Simulation summary

When SnV2O7 [Pa-3] is calculated with r2SCAN, the bulk modulus is 67.1 GPa.
We ran r2SCAN on Ni₉InGa₂ [P4/mmm, no. 123] and found that its elastic tensor component C11 is 256 GPa, its elastic tensor component C12 is 159 GPa, its elastic tensor component C13 is 161 GPa, its elastic tensor component C33 is 252 GPa, its elastic tensor component C44 is 122 GPa and its elastic tensor component C66 is 124 GPa.
We ran r2SCAN on Mg2CoAuN [P4/mmm] and found that its spectral width of the indefinite-permittivity range is 0.25 eV and its absorptive part ε_2 of the interband dielectric function averaged from 800 to 2500 nm is 25.
When La₂SnBi₆ [C2/m, no. 12] is calculated with r2SCAN+rVV10, the cell volume per atom is 31.9 Å³ per atom.